Computed values

Compound & Symmetry & System & Theory & Remark & Result & observed \\
\hline
AuTaHf$_2$ & P4/mmm & - & HSE06 hybrid DFT & doubtful: it relaxed to a cell whose proportions differ from the given one's by over 8% & ΔH$_f$ -0.24 eV per atom & - \\
NaAgHgGeSSe3 & P1 & +2% biaxial strain in the (010) plane & DFT (PBEsol) & - & cell volume per atom 26.2 Å3/atom & - \\
SrBa$_2$Te$_3$ & P-3m1 & - & EV93 & - & theoretical VBM–CBM gap 2.10 eV & - \\
SnSr & Cmcm & - & DFT (PBEsol) & - & density of states within about 0.2 eV of the Fermi energy 0.495 states/eV per atom; Fermi velocity averaged over the Fermi surface 4.094 10⁵ m/s; orientationally averaged unscreened plasma frequency 2.761 eV; ⟨ρλ⟩ (orientational average) 33.01 10⁻¹⁶ Ω m² & - \\
PtS & P42/mmc & -1.5% biaxial strain in the (100) plane & MS-PBEl & - & theoretical VBM–CBM gap 0.68 eV & unstrained PtS (P42/mmc): optical gap 0.8 eV (300 K, direct) \\
Sn$_2$NaAgI$_6$ & R3 & - & DFT (PBEsol) & - & lowest q = 0 optical phonon frequency ν$_{opt}$ (minus sign if imaginary) 29.70 cm⁻¹; relative permittivity ε$_r$ (electronic contribution, averaged over directions) 7.136; static refractive index n(0) averaged over directions 2.671 & - \\
Zn4SnSb & P4/mmm & - & HSE06 hybrid DFT & - & cell volume per atom 22.2 Å3/atom & - \\
B$_2$NP & I-42d & - & GFN1-xTB (tight binding) & - & directional harmonic mean hole mass ⟨1/m$_h$*⟩⁻¹ 1.414 m_0; Voigt–Reuss–Hill shear modulus 205.2 GPa; Young's modulus (Voigt–Reuss–Hill average) 480.4 GPa; C11 462.4 GPa; C12 133.1 GPa & - \\
Sc2TiGaC & P4/mmm & - & HSE06 hybrid DFT & without LO-TO splitting & highest-frequency Γ mode without LO–TO splitting 630 cm⁻¹ & - \\
Ir$_2$Pt & P-3m1 & - & r2SCAN meta-GGA & - & theoretical VBM–CBM gap 0.00 eV & - \\
ordered Cs$_{0.5}$K$_{1.5}$S & P-4m2 & - & MACE-MPA-0 (machine-learned potential) & - & cell volume per atom 38.0 Å3/atom & - \\
InAg$_2$PdCo & P3m1 & - & DFT (PBEsol) & - & polycrystalline shear wave velocity 1.418 km/s; elastic-constant Debye temperature T$_D$ 184.6 K & - \\
CdSiN2 & I-42d & +2.4% biaxial strain in the (001) plane, other dimensions held & PET-MAD-S 1.6+D3(BJ) (machine-learned potential) & - & lowest q = 0 optical phonon frequency ν$_{opt}$ (minus sign if imaginary) 120.1 cm⁻¹ & - \\
Pd3Cd & Pmm2 & - & DFT (PBEsol) & - & density of states within about 0.2 eV of the Fermi energy 0.831 states/eV per atom; Fermi velocity averaged over the Fermi surface 3.281 10⁵ m/s; orientationally averaged unscreened plasma frequency 4.542 eV; ⟨ρλ⟩ (orientational average) 10.44 10⁻¹⁶ Ω m² & - \\
RhIrMnW & I-4m2 & - & DFT-LDA & not the ground state & density of states within about 0.2 eV of the Fermi energy 1.008 states/eV per atom; Fermi velocity averaged over the Fermi surface 3.413 10⁵ m/s; DOS spin polarization near E$_F$ 12.34 %; maximum atom-resolved spin moment 2.396 μB & - \\
SnPdCa$_2$ & P4/mmm & - & OFR2 & - & cell volume per atom 24.0 Å3/atom & - \\